First-principles data

## B27 titanium monosilicide(100) slab, film 13.1 angstroms in thickness
DFT-PBE results
average nearest-neighbor distance: 2.468 Å
film thickness t from the outermost nuclear positions: 11.42 Å
shortest nearest-neighbor distance: 2.380 Å